{"formula": "GdIr₃B₂", "sg": "P6/mmm", "xc": "DFT-r2SCAN", "average Bader charge of Gd [e]": 1.51, "average Bader charge of Ir [e]": -0.55, "average Bader charge of B [e]": 0.07}
{"formula": "Hg5I2", "sg": "C2/m", "xc": "r2SCAN+rVV10", "bulk elastic modulus [GPa]": 22}
{"formula": "ordered BaI₁.₅Br₀.₅", "sg": "C2/m", "xc": "r2SCAN+rVV10 shifted to the HSE06 gap", "lowest photon energy with direct absorption coefficient α_dir ≥ 1 μm⁻¹ [eV]": 5.05, "computed optical absorption onset relative to E_g [eV]": 0.24, "lowest photon energy with direct absorption coefficient α_dir ≥ 10 μm⁻¹ [eV]": 5.48, "linear absorption coefficient (direct transitions, 589 nm) [per μm]": 0.00, "ideal solar cell efficiency for a 0.5 μm thick absorber with direct absorption only [%]": 0.0}
{"formula": "CdSe", "sg": "P4₂/mnm", "xc": "r2SCAN+rVV10", "electron band mass [m₀]": 0.12, "experiment": "CdSe (P63mc): electron mass 0.13 m_e (mean value)"}
{"formula": "Ca₂Mg₃Rh", "sg": "R3̄m", "xc": "DFT-r2SCAN", "bulk elastic modulus [GPa]": 46}
{"formula": "Mn₆Ge₂B", "sg": "P6̄2m", "xc": "DFT-r2SCAN", "total magnetic moment per atom [Bohr magnetons per atom]": 2.09}
{"formula": "Ta₃CrAl₂C₂", "sg": "P3m1", "xc": "DFT-r2SCAN", "ε″ (interband, 0.5 eV)": 50, "ε″ (interband, 0.75 eV)": 37, "ε″ (interband, 1 eV)": 31, "ε″ (interband, 1.25 eV)": 22, "ε″ (interband, 1.5 eV)": 22, "ε″ (interband, 2 eV)": 19}
{"formula": "Ba₂Y₃S₆", "sg": "C2/m", "xc": "r2SCAN+rVV10", "real permittivity ε′ at 633 nm": 3.7, "ε_2 at 633 nm": 0.46}